Formula, Method, C-H separation at the saddle point for the dissociating bond [angstrom], "Magnitude of the imaginary vibrational wavenumber at the saddle point, slab kept rigid [cm-1]", Total net Bader charge of the adsorbed species in the TS geometry [e], "ZPE correction to Ea,fwd [eV]"
the reaction C6H6* → cyclo[CCHCHCHCHCH]* + H* on Ru(0001), rev-vdW-DF2, 1.66, 842, -0.49, -0.16
cyclo[C(CHCH)CCHCHCH]* → cyclo[C(CCH)CCHCHCH]* + H* on Rh(211), rev-vdW-DF2, 1.56, 802, -0.68, -0.14
CH₃CHC* dissociation to CH₂CHC* + H* at the (321) surface of molybdenum, rev-vdW-DF2, 1.49, 950, -1.37, -0.11
cyclo[CCCH₂CH₂CCH(O)CH₂CH₂]* → cyclo[CCCH₂CH₂CH(O)CCHCH₂]* + H* on Ir(211), rev-vdW-DF2, 1.55, 737, -0.83, -0.11